Mg4Zr4Pd7Pt [Cm] | DFT (PBEsol) | volume 17.5 Å³/atom
Cd2Ge3O8 [#12], +2.4% strain along the [100] axis, no transverse cell relaxation | DFT (r2SCAN) | mean electron effective mass 0.25 m_e
K4ZnAsP [#160] | DFT-LDA | mean electron effective mass 0.26 m_e
VRh [P4/mmm], +1.12% shear strain between [110] and [001] | DFT (r2SCAN) | density of states within about 0.2 eV of the Fermi level 1.040 states/eV per atom | mean Fermi velocity 4.537 10⁵ m/s | energy relative to the unstrained cell 0.693 meV/atom | shear stress 1.439 GPa
La4SnPTe2 [#10] | DFT (r2SCAN) | elastic Debye temperature 241.6 K
Hf2Ga2C [#166] | DFT (r2SCAN) | volume 17.3 Å³/atom
Ca4Bi2O [I4/mmm], +1% uniaxial strain along [100] | WC | volume 26.0 Å³/atom
C18H8N4O2 [#12], at 4 GPa | HSE06+D3(BJ) (remark: doubtful) | mean electron effective mass 1.51 m_e
TiCo2IrSi5 [#156] | MS-PBEl | volume 14.0 Å³/atom
Mn3AuN [#115] | SCAN | volume 12.9 Å³/atom
SnCd5S2Se4 [#12] | DFT-LDA | density of states within about 0.4 eV of the Fermi level 0.095 states/eV per atom
tetragonal Heusler MnRh2Sb | DFT (PBEsol) | lattice constant a 4.084 Å | lattice constant c 7.130 Å | density 10.69 g/cm³ | mean distance to the nearest neighbour 2.710 Å
ScI3 [P63/m] | DFT (PBEsol) | volume 40.5 Å³/atom
In6GaN7 [#146], uniaxially strained by -1.2% along [1-100] | DFT (PBEsol) | computed band gap 0.00 eV
Cs2InCrBr6 [#225] | PET-OMat-S (machine-learned potential) (remark: not the ground state) | shear modulus (Hill average) 7.71 GPa | Young's modulus (Hill average) 19.89 GPa | elastic constant C11 34.68 GPa | elastic constant C12 6.24 GPa | elastic constant C44 4.99 GPa | Poisson's ratio (Hill average) 0.289
ordered Mg0.5Hg0.25Zn0.25S [#8] | hybrid DFT (HSE06) | computed band gap 2.43 eV
In2AlPAs2 [#156], at 6 GPa | hybrid DFT (HSE06) (remark: doubtful) | mean electron effective mass 0.11 m_e
LuNi5 [#191], uniaxially strained by +1% along [0001] | DFT (PBEsol) | computed band gap 0.00 eV
MgSn2Sb2 [#36] | hybrid DFT (HSE06) | computed band gap 0.00 eV
Mg2AuInS4 [I-42m], +3% biaxial strain in the (001) plane | DFT (PBEsol) | energy relative to the unstrained cell 6.233 meV/atom | mean in-plane stress, positive in tension 1.443 GPa
Cu2RhBr6 [#148] | r2SCAN+D3(BJ) | net magnetic moment 0.11 μB/atom
NaAuTe2 [C2/m], +1% biaxial strain in the (001) plane | r2SCAN+rVV10 | density of states within about 0.2 eV of the Fermi level 0.164 states/eV per atom | mean Fermi velocity 8.580 10⁵ m/s
SeO2 [Aea2] | MGGAC | mean electron effective mass 1.28 m_e
layered hexagonal MgMoN2, uniaxially strained by +0.5% along [11-20] | DFT (PBEsol) | mean electron effective mass 0.60 m_e